Simulation summary

HSE06 predicts that RbClF2 in I4/mcm has a calculated min. direct gap of 5.24 eV.

r2SCAN gives Rb4GeSi2Te6 in P1 a formation energy per atom of -0.72 eV per atom.

r2SCAN predicts that PdNiSb2 in P-3m1 has a theoretical density of 9.00 g cm⁻³, a signed distance to the hull of all other phases (positive above) of 0 meV atom⁻¹, an energy of cohesion of 3.80 eV per atom and a DOS(EF) of 0.40 per eV per atom.

r²SCAN+rVV10 with independent particles and HSE06's gap, at 589 nm gives caesium iodate in R3m (gap: HSE06, wavelength: 589, thickness: 500) a n at 589 nm (for ħω < direct Eg) of 1.94 and a birefringence at 589 nm (if below the direct band gap) of 0.192.

HSE06 predicts that Na2Ni3S4 in Fddd has a calculated bandgap energy of 1.85 eV.

r²SCAN+rVV10 predicts that KBr2Cl in C2/m has a static dielectric constant of 32.2.

r2SCAN predicts that ScBa2O3F in I4mm has a static dielectric constant of 17.9.

PBEsol predicts that AgHf in P4/nmm has a net spin moment of 0.00 Bohr magnetons per atom.

r2SCAN predicts that Ca2MgTeO6 in R-3 has a formation energy per atom of -2.53 eV per atom.

PBEsol predicts that CaLi2Si3 in Cmcm has a volume of 17.1 Å3/atom.

HSE06 gives tetragonal lanthanum oxide chloride a calculated min. direct gap of 5.62 eV.

r2SCAN predicts that β-boric oxide has an ε_elec from r2SCAN of 2.89.

r2SCAN predicts that NbBiSr2O6 in P2_1/c has a volume of 14.7 Å3/atom.

r2SCAN gives ThBiLa2O4 in P4/mmm a theoretical density of 8.08 g cm⁻³, a signed distance to the hull of all other phases (positive above) of 5 meV atom⁻¹, an energy of cohesion of 6.83 eV per atom and a DOS(EF) of 0.09 per eV per atom.

at 0 K, r²SCAN+rVV10 gives 4H-cadmium(II) bromide a max. clamped EO coefficient rij of 0.32 pm/V, a maximum clamped electro-optic figure of merit n³r of 2.3 pm/V and a constant-strain n³r normalised by the permittivity along the field for the most favourable direction of 0.41 pm/V.

r²SCAN+rVV10 predicts that Tl2ThSnTe4 in C2/m has a static dielectric constant of 33.3.